DFT results

- SiC in #186, selenium occupying the silicon site at a single Shockley fault with (3,1) stacking on the (0001) plane, 4H polytype, Zhdanov stacking sequence running towards the silicon face, in the 0 charge state: PBEsol on rescaled r2SCAN geometries (VASP) (remark: not checked against measurements; a lower structure may be missing) segregation energy E_seg from a cubic site in the bulk to the site nearest the stacking-fault plane (negative values indicate attraction) 0.213 eV, segregation energy at the most favorable site near the fault (relative to the bulk cubic site, negative if bound) -0.068 eV